Computed values

DFT (PBEsol) gives orthorhombic Co$_{2}$IrSi$_{6}$ (Immm) an electronic density of states near the Fermi level (within about 0.2 eV) of 0.332 states/eV per atom.

r2SCAN0 gives trigonal Pb$_{8}$SSe$_{4}$Te$_{3}$ (P3m1) a calculated min. direct gap of 2.273 eV.

DFT (PBEsol) predicts that rutile tin dioxide has a harmonic average of the effective mass of holes over crystal directions of 1.428 m_e.

DFT (PBEsol) gives hexagonal VHf$_{7}$ (P$\bar{6}$m2) (remark: doubtful) a theoretical density of 13.12 g/cc, a mean nearest-neighbour distance of 2.972 Å, a lattice parameter a of 3.134 Å, a c-axis length of 19.35 Å and an average distance from the Hf site to its 12 nearest neighbors of 3.095 Å.

DFT-LDA gives monoclinic SiCl$_{3}$ (C2/m) ([010], [100] shear strain component = +6.75%) (remark: without LO-TO splitting) a maximum zone-center phonon frequency (no LO-TO splitting) of 619 cm-1.

RPBE predicts that trigonal magnesium germanium nitride (P3m1) ((0001) biaxial strain, ε = +1%) has an average volume per atom of 13.1 Å³/atom.

SevenNet-0 (machine-learned potential) predicts that gallium arsenide ((001) biaxial strain, ε = -1%) has a lowest zone-center optical phonon frequency (negative if imaginary) of 218.7 cm-1.

DFT (PBE) predicts that CoNiGeSi (Pm) has an electronic density of states near the Fermi level (within about 0.2 eV) of 0.363 states/eV per atom.

DFT (PBE) predicts that orthorhombic GeSiO$_{4}$ (Cmmm) ((001) biaxial strain, ε = -0.8%) has an average volume per atom of 8.8 Å³/atom.

DFT (PBE) gives trigonal TiVCSn (P3m1) a calculated band gap of 0.00 eV.

HSE06+D3(BJ) gives trigonal Mg$_{4}$As$_{2}$O$_{9}$ (P$\bar{3}$c1) ((0001) biaxial strain, ε = -1.2%) (remark: doubtful: it includes the strain energy of another functional's geometry) an E$_{strained}$ − E$_{unstrained}$ of -9.825 meV per atom.

PW91 gives hexagonal SnSiO$_{4}$ (P$\bar{6}$m2) (remark: doubtful: it includes the strain energy of another functional's geometry) a formation energy of -1.98 eV per atom.

MACE-MPA-0 (machine-learned potential) predicts that tetragonal NbZr$_{4}$N$_{5}$ (I4/mmm) has a C$_{44}$ of 80.94 GPa, a Poisson's ratio (Voigt–Reuss–Hill average) of 0.312, a polycrystalline longitudinal elastic wave velocity v$_{l}$ of 7.527 km/s, a polycrystalline shear wave velocity of 3.932 km/s and an elastic Debye temperature θ$_{D}$ of 572.0 K.

DFT (PBEsol) predicts that hexagonal magnesium silicon nitride (P$\bar{6}$m2) has a theoretical density of 3.389 g/cc, a mean nearest-neighbour distance of 1.955 Å, a lattice parameter a of 3.387 Å, a c-axis length of 3.966 Å and an average distance from the Si site to its 5 nearest neighbors of 1.966 Å. In the lab, MgSiN2 (Pna21) shows a density of 3140 kg/m³ (ceramic, 300 K).

DFT (PBEsol) gives GeMoCSn (Pmm2) a lattice parameter a of 3.479 Å, a cell length b of 3.584 Å, a c-axis length of 6.029 Å, a theoretical density of 6.612 g/cc and a mean nearest-neighbour distance of 2.160 Å.

DFT-LDA gives InBN2 (P3m1) (remark: doubtful) a formation energy of -0.09 eV per atom.